At the r²SCAN level, CrFeSb4 (space group #10) shows a mean Bader charge (Cr) of 0.71 e, a mean Bader charge (Fe) of 0.12 e and a mean Bader charge (Sb) of -0.21 e.

According to r²SCAN, CuAu5 (space group #123) has a mean Bader charge (Cu) of 0.39 e and a mean Bader charge (Au) of -0.08 e.

At the r²SCAN level, YZr6Sn4 (space group #166) shows a mean Bader charge (Y) of 1.61 e, a mean Bader charge (Zr) of 0.79 e and a mean Bader charge (Sn) of -1.58 e.

According to r²SCAN, LaIrSi (space group #14) has a mean Bader charge (La) of 1.54 e, a mean Bader charge (Ir) of -2.01 e and a mean Bader charge (Si) of 0.47 e.

According to r2SCAN+rVV10, BiAlS (space group #12) has a mean Bader charge (Bi) of -0.42 e, a mean Bader charge (Al) of 2.04 e and a mean Bader charge (S) of -1.62 e.

At the r²SCAN level, BaLaB12 (space group #225) shows a mean Bader charge (Ba) of 1.36 e, a mean Bader charge (La) of 1.82 e and a mean Bader charge (B) of -0.27 e.

At the r2SCAN+rVV10 level, Cs3Tl3SrBr8 (space group #166) shows a mean Bader charge (Cs) of 0.84 e, a mean Bader charge (Tl) of 0.69 e, a mean Bader charge (Sr) of 1.58 e and a mean Bader charge (Br) of -0.77 e.

At the r²SCAN level, SrNi2P2 (space group #129) shows a mean Bader charge (Sr) of 1.36 e, a mean Bader charge (Ni) of 0.02 e and a mean Bader charge (P) of -0.70 e.